Computed values

compound & symmetry & functional & result \\
\hline
tetragonal Al$_{8}$Fe$_{4}$Ho & I4/mmm, #139 & r²SCAN & reflectance (450 nm) 47 %; reflectance (550 nm) 46 %; reflectance (633 nm) 52 %; reflectance (650 nm) 52 % \\
monoclinic Ba$_{6}$I$_{2}$STe$_{3}$ & C2/m, #12 & r2SCAN+rVV10 & states at the Fermi level per eV per atom of its element (Ba 5d) 0.63; states at the Fermi level per eV per atom of its element (Te 5s) 0.002; states at the Fermi level per eV per atom of its element (Te 5p) 0.040; states at the Fermi level per eV per atom of its element (S 3p) 0.035; states at the Fermi level per eV per atom of its element (I 5p) 0.030 \\
vacancy-ordered double perovskite Cl$_{6}$Rb$_{2}$Ti & Fm-3m, #225 & HSE & theoretical least direct gap 3.48 eV; theoretical band gap with spin-orbit coupling 3.43 eV \\
rhombohedral CaLa$_{2}$Rh & R-3m, #166 & r²SCAN & mean Bader basin volume (Ca) 46.5 Å³; mean Bader basin volume (La) 35.1 Å³; mean Bader basin volume (Rh) 30.7 Å³ \\
orthorhombic AsCrNi & Pnma, #62 & r²SCAN & states at the Fermi level 0.20 per eV per atom \\
tetragonal Au$_{2}$Tm & I4/mmm, #139 & r²SCAN & plasma frequency 5.20 eV; rms Fermi velocity 8.10 ×10⁵ m/s; resistivity times mean free path 15.5 ×10⁻¹⁶ Ω m²; lowest plasma frequency 5.14 eV; highest plasma frequency 5.33 eV; resistivity times mean free path along best axis 13.8 ×10⁻¹⁶ Ω m² \\
Pd5Sn2 & Cccm & r²SCAN & states at Fermi level with spin-orbit coupling 0.37 per eV per atom \\
tetragonal Au$_{4}$KP$_{2}$Rb & I-4m2, #119 & r2SCAN+rVV10 & electron density of states mass 1.3 m_e; effective density of conduction states at 300 K 3.8e+19 per cm³; distance to the next conduction band 0.31 eV; hole mass 0.31 m_e; hole density of states mass 1.3 m_e; effective density of valence states at 300 K 3.6e+19 per cm³ \\
Mg8Co & I4/mmm & r²SCAN & energy of formation 0.09 eV/atom \\
orthorhombic La$_{5}$Sn$_{4}$ & Pnma, #62 & r²SCAN & theoretical band gap with spin-orbit coupling 0.00 eV \\
monoclinic Ac$_{2}$K$_{3}$PuSe$_{6}$ & C2/m, #12 & r2SCAN+rVV10 & energy above hull 8 meV/atom; cohesive energy 4.53 eV/atom; density 5.46 g/cm³; formation energy with spin-orbit coupling -1.993 eV/atom \\
monoclinic CFe$_{2}$La$_{2}$Si$_{2}$ & C2/m, #12 & r²SCAN & field gradient Vzz (La) 3.29 ×10²¹ V/m²; field gradient's asymmetry (La) 0.79; quadrupole coupling size (La) 16.4 MHz; highest NQR line (La) 3.27 MHz; field gradient Vzz (Fe) -2.92 ×10²¹ V/m²; field gradient's asymmetry (Fe) 0.47 \\
tetragonal Br$_{3}$GeITl$_{2}$ & I4mm, #107 & r2SCAN+rVV10 shifted to the HSE06 gap & refractive index at 589 nm (across c) 2.68; refractive index at 589 nm (along c) 2.75 \\
Ti2Cu3Si & P63/mmc & r²SCAN & mean Bader charge (Ti) 1.24 e; mean Bader charge (Cu) -0.62 e; mean Bader charge (Si) -0.60 e \\
Ca3Pd4Ga2 & C2/m & r²SCAN & nearest neighbours (Pd–Ga) 2.53 Å; nearest neighbours (Ca–Pd) 2.95 Å \\
tetragonal Ga$_{2}$TiV$_{5}$ & P-4m2, #115 & r²SCAN & nearest neighbours (V–V) 2.41 Å; nearest neighbours (Ti–V) 2.44 Å; nearest neighbours (V–Ga) 2.70 Å \\
orthorhombic K$_{2}$LuNaP$_{2}$ & Ibam, #72 & r2SCAN + spin-orbit coupling & valence spin splitting 0.00 meV; valence spin splitting coefficient α 0.00 eV Å; conduction spin splitting 0.00 meV; conduction spin splitting coefficient α 0.00 eV Å \\
triclinic Al$_{2}$O$_{12}$PbSe$_{4}$ & P1, #1 & r²SCAN & hole mass (at 19° from b) 1.8 m_e; hole mass (at 21° from a) 4.8 m_e; hole mass (at 19° from [111]) 7.3 m_e \\
tetragonal CuZnZr$_{4}$ & P4/mcc, #124 & r²SCAN & electrons per atom (filled shells, Zr 4d) 3.2; band centre from the Fermi level (filled shells, Zr 4d) -1.26 eV; electrons per atom (filled shells, Cu 3d) 9.6; band centre from the Fermi level (filled shells, Cu 3d) -3.46 eV; electrons per atom (filled shells, Zn 3d) 9.9; band centre from the Fermi level (filled shells, Zn 3d) -7.25 eV \\
trigonal GeTe & P3m1, #156 & r2SCAN+rVV10 & permittivity at 633 nm (ε1) 15; permittivity at 633 nm (ε2) 5.8 \\
orthorhombic IO$_{8}$Sc$_{2}$Tl & Cmmm, #65 & r²SCAN & distance to the next valence band 0.19 eV \\
C8H5BF3IO4 & P-1 & r2SCAN+rVV10 & mean Bader basin volume (C) 9.6 Å³; mean Bader basin volume (H) 5.3 Å³; mean Bader basin volume (B) 2.0 Å³; mean Bader basin volume (O) 16.8 Å³; mean Bader basin volume (I) 27.8 Å³; mean Bader basin volume (F) 15.2 Å³ \\
orthorhombic AlBa$_{2}$S$_{5}$Sb & Pnma, #62 & r2SCAN+rVV10 & shear modulus 19.8 GPa; Young's modulus 49.7 GPa; Poisson ratio 0.26; density 4.01 g/cm³; hydrostatic bulk modulus 33.5 GPa; universal anisotropy index 0.57 \\
tetragonal O$_{6}$P$_{4}$S$_{4}$ & I-4c2, #120 & HSE & theoretical band gap 5.19 eV \\
tetragonal GaIr$_{2}$Sc$_{3}$ & P4/mmm, #123 & r²SCAN & interband ε2 (3 eV) 10; interband ε2 (5 eV) 15 \\
Li2CeS3 & C2/c & r²SCAN & volume 20.2 Å³/atom \\
cubic BiK$_{3}$S$_{3}$ & P2$_{1}$3, #198 & r2SCAN+rVV10 & distance to the next valence band 0.00 eV \\
hexagonal As$_{7}$Gd$_{2}$Ni$_{12}$ & P-6, #174 & r²SCAN & bulk modulus 158 GPa \\
monoclinic Ca$_{2}$Na$_{3}$O$_{6}$Ta & C2/m, #12 & HSE & theoretical band gap 5.95 eV \\
tetragonal CaFe$_{2}$PSi & I4mm, #107 & r²SCAN & volume 15.4 Å³/atom \\
rhombohedral Ag$_{2}$As$_{2}$Na$_{2}$Sr & R-3m, #166 & r²SCAN & interband ε2 (0.5 eV) 5.1; interband ε2 (0.75 eV) 4.1; interband ε2 (1 eV) 3.4; interband ε2 (1.25 eV) 3.7; interband ε2 (1.5 eV) 5.0; interband ε2 (2 eV) 6.2 \\
Mn(SCN)2 & C2/m & r2SCAN+rVV10 shifted to the HSE06 gap & refractive index at long wavelengths 2.02; electronic permittivity 4.07; refractive index at 589 nm 2.09; birefringence at long wavelengths 0.708; birefringence at 589 nm 0.802; Abbe number 19 \\